Simulation summary

According to r2SCAN, MgCdSe2 (Pmmn) has an ε∞ (isotropic average) of 7.469 and a directionally averaged long-wavelength refractive index of 2.733.
Experimentally, unstrained BeO (bromellite (wurtzite type), P63mc) has a refractive index of 1.719 (at 589 nm). Experimentally, unstrained BeO (wurtzite, P63mc) has an electronic permittivity of 3. At the LDA level, wurtzite beryllium oxide (P63mc) (+1% uniaxial strain along [1-100]) shows an ε∞ (isotropic average) of 3.117 and a directionally averaged long-wavelength refractive index of 1.766.
According to PBEsol, NaAcSbH (P-6m2) (remark: doubtful) has an ε∞ (isotropic average) of 11.67 and a directionally averaged long-wavelength refractive index of 3.416.
According to r2SCAN, Ca2ZrTiO6 (C2/m) (on the lattice of Sr2ZrTiO6) has an ε∞ (isotropic average) of 4.885 and a directionally averaged long-wavelength refractive index of 2.210.
At the PBEsol level, In2GaAl2N5 (R3m) (+2% uniaxial strain along [1-100], other dimensions held) (remark: doubtful) shows an ε∞ (isotropic average) of 6.596 and a directionally averaged long-wavelength refractive index of 2.568.
According to SOGGA11, SrZn2P2 (I4/mmm) (remark: doubtful) has an ε∞ (isotropic average) of 11.05 and a directionally averaged long-wavelength refractive index of 3.324.
According to r2SCAN+D3(BJ), shirokshinite (KNaMg2Si4O10F2) (-4.5% uniaxial strain along [100]) has an ε∞ (isotropic average) of 2.375 and a directionally averaged long-wavelength refractive index of 1.541.
At the r2SCAN level, Ba3Lu4O9 (R32) shows an ε∞ (isotropic average) of 4.023, a directionally averaged long-wavelength refractive index of 2.006 and a refractive index difference ne − no of 0.043.
According to r2SCAN+D3(BJ)-ATM, CaS3 (calcium trisulfide) (Aea2) (-2.25% biaxial strain in the (001) plane, other dimensions held) (remark: doubtful) has an ε∞ (isotropic average) of 5.926 and a directionally averaged long-wavelength refractive index of 2.434.
At the PBEsol level, Al4PAsSb2 (Pmm2) (remark: doubtful) shows an ε∞ (isotropic average) of 10.66, an average κL at 300 K of 21.53 W/mK, an isotopically pure lattice thermal conductivity κ_pure at 300 K, averaged over x, y and z of 21.74 W/mK and a directionally averaged long-wavelength refractive index of 3.265.
According to r2SCAN, BaWSe4 (I41/amd) (-1% biaxial strain in the (001) plane) (remark: doubtful) has an ε∞ (isotropic average) of 5.127 and a directionally averaged long-wavelength refractive index of 2.264.
According to PBEsol, Ba2SrSiO5 (I4/mcm) has an ε∞ (isotropic average) of 3.800, a directionally averaged long-wavelength refractive index of 1.949 and a refractive index difference ne − no of -0.033.